| formula | space group | system | method | remark | result | lab value |
|---|---|---|---|---|---|---|
| NaNi6Ge4 | P-6m2 | - | r2SCAN meta-GGA | - | net moment 0.00 μB per atom | - |
| In2S3 | R-3c | - | r²SCAN+rVV10 | - | density 4.91 g/cm³; energy above competing phases 9 meV/atom; cohesive energy 3.67 eV/atom | In2S3 (I41/amd): density 4.63 g/cm³, cohesive energy 3.45 eV per atom (heats of formation) |
| Sc4GeTe4 | C2/m | - | r2SCAN meta-GGA | - | density 5.21 g/cm³; energy above competing phases 4 meV/atom; cohesive energy 4.56 eV/atom; states at Fermi level 0.07 per eV per atom | - |
| Cu16Fe8GeSi7Se32 | C2 | - | HSE06 hybrid DFT | - | computed band gap 1.82 eV | - |
| In4La2Ba6O15 | Cc | - | a fit to the RPA's screening (on r²SCAN's bands) | - | inverse range of the screening 1.34 Å⁻¹ | - |
| Lu2O4 | C2/m | - | HSE06 hybrid DFT | - | energy of formation -3.02 eV per atom | - |
| SnGa7Ba2 | P4mm | - | r²SCAN+rVV10 | - | shear modulus 33 GPa; Young's modulus 82 GPa | - |
| GaHg2CuSe4 (110) surface | I-42m | - | r2SCAN meta-GGA | - | surface energy 0.29 J/m² | - |
| NaTaWO6 | Imma | - | DD-r²SCANH with spin-orbit coupling | - | excess of the least direct gap over the band gap by DD-r2SCANH 0.15 eV | - |
| ZnLa2O4 | Pnma | interstitial Cl atom | r2SCAN meta-GGA | with the framework broken | binding energy of one added Cl atom -0.05 eV | - |
| Sr8As5I | I-4 | - | r²SCAN+rVV10 | - | bulk modulus 38 GPa | - |
| C3AsN3F8 (111) surface | C2/c | - | r²SCAN+rVV10 | perhaps lowered by a distortion | surface energy 0.11 J/m² | - |